Calculated properties

(100)-oriented θ-Al2O3 surface in C2/m, 22.9 Å thick layer by DFT (LDA) -> ionization potential 7.03 eV
S2TeY2 in Immm by DFT-HSE06 -> bulk elastic modulus 50 GPa
Pt2Rh in I4/mmm, neutral Pt-site vacancy (V_{Pt}), 27 atoms per supercell by DFT-r2SCAN -> density of states N(E) averaged over approximately EF ± 0.4 eV 1.466 states/eV per atom
B6Fe5Ni in Amm2, P replacing B (P_{B}) (site 1 of 4), 1-in-18 replacement by N12 -> density of states N(E) averaged over approximately EF ± 0.4 eV 0.696 states/eV per atom, spin polarization ratio near the Fermi energy -20.20 %, cell spin magnetic moment 8.073 μB, largest local magnetic moment (spin contribution) 0.670 μB
(001)-oriented As3Y2Zr surface in I4/mmm, 16.8 Å thick layer by DFT-r2SCAN -> average nearest-neighbor distance 2.782 angstrom, separation of the film's two opposite outermost atomic planes 14.23 angstrom, shortest interatomic contact 2.746 angstrom
ScZr8, (10-10)-cut slab, film thickness ca. 7 Å, Miller–Bravais indices {11-20} in the underlying hexagonal lattice by mBEEF -> vacuum work function 4.13 eV
In9Mg2Sn in P4/mmm, Al replacing Mg (Al_{Mg}), 1-in-4 replacement by DFT-PBEsol -> density of states N(E) averaged over approximately EF ± 0.4 eV 0.435 states/eV per atom
(001)-oriented orthorhombic LaO3Y surface in Pnma, 8.8 Å thick layer by DFT-r2SCAN -> surface energy γ 1.23 J m⁻²
AuPt4 in I4/m by DFT-r2SCAN -> density of states N(E) averaged over approximately EF ± 0.2 eV 1.317 states/eV per atom
monoclinic ZrO2 in P21/c, W substituting for Zr, 1 in 8 by HLE16 (remark: doubtful: differences from other cells or methods may come from unequal k-meshes, smearings or other settings) -> largest local magnetic moment (spin contribution) 1.808 μB
CsRbAuP in Ama2 by DFT-r2SCAN -> E_form -0.57 eV per atom
(101)-oriented CdZr surface in P4/nmm, 8.7 Å thick layer by DFT-r2SCAN -> average nearest-neighbor distance 3.039 angstrom, separation of the film's two opposite outermost atomic planes 7.429 angstrom, shortest interatomic contact 2.967 angstrom
CsNa2CuO2 in Fmmm by DFT-r2SCAN -> median energy of optical excitations 6.293 eV
Ni7Al3 in C2/m, neutral Al-on-Ni antisite (site 2 of 4), 30-atom cell, Ni-rich by TM (remark: doubtful: it includes the strain energy of another functional's geometry) -> ΔEf 1.56 eV
BiSbSeTe2 in Cm by PET-OMat-S+D3(BJ) (machine-learned potential) -> volume 31.1 A^3/atom
(110)-oriented In2SSe surface in Pmn2_1, 3.8 Å thick layer by DFT-HSE06 -> electron affinity (EA) 4.40 eV